- amorphous Al75Mg25 oxynitride with 24% N: r²SCAN (remark: a learned potential made the glass) total dielectric constant (electronic + ionic) 9.32
- a-GeSeS (atomic ratio Ge:Se:S = 5:16:79): r²SCAN (remark: a learned potential made the glass) total dielectric constant (electronic + ionic) 5.01
- a-La₁₇.₂Ti₁₁Hf₅.₅Lu₂.₉O₆₃.₃: r²SCAN (remark: a learned potential made the glass) total dielectric constant (electronic + ionic) 24.1
- a-Al₁₆.₆Ti₁₀.₁Hf₉.₄O₆₃.₉: r²SCAN (remark: a learned potential made the glass) total dielectric constant (electronic + ionic) 15.3
- a-Al₁₇.₄Si₉.₁Nb₈.₄O₆₅.₂: r²SCAN (remark: a learned potential made the glass) total dielectric constant (electronic + ionic) 8.65
- a-GeSiSeS (atomic ratio Ge:Si:Se:S = 30:16:41:13): r²SCAN (remark: a learned potential made the glass) total dielectric constant (electronic + ionic) 14.2
- a-GeAsTe (atomic ratio Ge:As:Te = 34:8:58): r²SCAN (remark: a learned potential made the glass) total dielectric constant (electronic + ionic) 30.8
- a-In₂₅.₃Zn₁₁.₆Sn₄.₆O₅₈.₆: r²SCAN (remark: a learned potential made the glass) total dielectric constant (electronic + ionic) 15.7